- triclinic NbTa2VSe8 [P-1, No. 2]: DFT-r2SCAN (remark: not the ground state) theoretical bandgap 0.0 eV
- trigonal ordered GaSe0.75S0.25 [P3m1, No. 156], Ge at the Ga position (site 1 of 4), sublattice concentration 1/16: PBE+D3(BJ) (remark: doubtful) substitution energy E_sub 1.6 eV